Calculations on HfMoZr6O16 in I222 with r2SCAN meta-GGA (remark: doubtful: the run may have ended in a false, metastable or unconverged electronic or spin state) yield a mixing energy relative to HfZr3O8 and MoZr3O8 in the C222 structure of 3.078 meV/atom.